Calculated properties

When LaTaN2Se (P4mm) (temperature: 300) is calculated with Boltzmann equation in PET-MAD, on a structure that the potential relaxed and DFT didn't, the mean lattice thermal conductivity at 300 K by the Boltzmann equation in a learned potential is 8.49 W/(m K), the lattice thermal conductivity in its best direction at 300 K by the Boltzmann equation in a learned potential is 11.20 W/(m K), the lattice thermal conductivity in its worst direction at 300 K by the Boltzmann equation in a learned potential is 3.08 W/(m K), the ratio of the best direction's lattice thermal conductivity to the worst's at 300 K by the Boltzmann equation in a learned potential is 3.64, the mean lattice thermal conductivity with one isotope of each element at 300 K by the Boltzmann equation in a learned potential is 8.59 W/(m K) and the mean width of the phonons, as a share of their frequency, at 300 K by the Boltzmann equation in a learned potential is 2.0 %.
When RbTiBO4 (P31m) (temperature: 300) is calculated with Boltzmann equation in PET-MAD, on a structure that the potential relaxed and DFT didn't, the mean lattice thermal conductivity at 300 K by the Boltzmann equation in a learned potential is 2.38 W/(m K), the lattice thermal conductivity in its best direction at 300 K by the Boltzmann equation in a learned potential is 2.92 W/(m K), the lattice thermal conductivity in its worst direction at 300 K by the Boltzmann equation in a learned potential is 2.11 W/(m K), the ratio of the best direction's lattice thermal conductivity to the worst's at 300 K by the Boltzmann equation in a learned potential is 1.38, the mean lattice thermal conductivity with one isotope of each element at 300 K by the Boltzmann equation in a learned potential is 2.41 W/(m K) and the mean width of the phonons, as a share of their frequency, at 300 K by the Boltzmann equation in a learned potential is 3.1 %.